crystal	symmetry	case	method	remark	result
L12 NaPb3	-	In incorporated on the Pb sublattice, doped with 16.7% indium	PBEsol	-	DOS within ~0.4 eV of EF 0.443 states/eV per atom
AgSe(110)	F-43m	10.5 Å slab	PBEsol	doubtful: it includes the strain energy of another functional's geometry	γ_surf 0.34 J m-2